{"formula": "orthorhombic AlBP2", "sg": "Pmn21", "case": "ε_[100] = +0.75%, uniaxial", "xc": "MGGAC", "calculated smallest direct gap [eV]": 1.348}
{"formula": "Zr2Pt2GaSb", "sg": "I-42d", "case": "+0.8% uniaxial strain along [110]", "xc": "HSE06", "calculated smallest direct gap [eV]": 1.371}
{"formula": "trigonal Ga3InPAs3", "sg": "P3m1", "xc": "HSE06", "calculated smallest direct gap [eV]": 0.788}
{"formula": "emplectite (BiCuS2)", "experiment": "band gap = 1.65 eV", "xc": "HSE06", "calculated smallest direct gap [eV]": 1.466}
{"formula": "monoclinic Ga3InSe4Te2", "sg": "Cm", "xc": "HSE06", "calculated smallest direct gap [eV]": 1.541}
{"formula": "rocksalt tin telluride", "experiment": "band gap = 0.18 eV (NaCl type, at L)", "xc": "BEEF-vdW", "calculated smallest direct gap [eV]": 0.238}
{"formula": "PbZn3SSe3", "sg": "Cm", "case": "on the lattice of HgZn3SSe3", "xc": "HSE06", "calculated smallest direct gap [eV]": 2.413}
{"formula": "InB3N4", "sg": "Pm", "xc": "sX-LDA", "calculated smallest direct gap [eV]": 1.159, "hole mass (harmonic mean over directions) [m_e]": 0.599}